crystal	system	functional	remark	l = 0 component of the spin population in the atom's PAW augmentation sphere [electrons]	p-electron spin moment of the atom within its PAW sphere [electrons]	l = 2 spin population in the atom's PAW augmentation sphere [electrons]
amorphous InGaZnO4 (cooled at 3 K/ps)	In atom (neighbours O at 2.12, 2.13, 2.18, 2.55 and 2.57 Å; H at 1.77 Å; nearest metal Ga at 3.31 Å; 1.77 Å from the defect) at an O vacancy holding one H (charge 0; as H on metal; the missing O was bonded to 1 In, 1 Ga and 2 Zn; nearest metals Ga at 1.8 Å, Zn at 2.1 Å, In at 2.4 Å, Zn at 2.5 Å and Ga at 3.5 Å)	LAK on r²SCAN geometries	a learned potential made the glass; it may ionize in a larger cell; this form is never the stable one in HSE06	0.007	0.008	0.002